Formula	Space group	System	Functional	Density of states within about 0.2 eV of the Fermi level [states/eV per atom]
Ni₆Sc₂Si	P-3m1	-	r²SCAN	0.533
ZnCaSi	P6₃/mmc	(11-20) facet, 6.3 Å film	LDA	0.604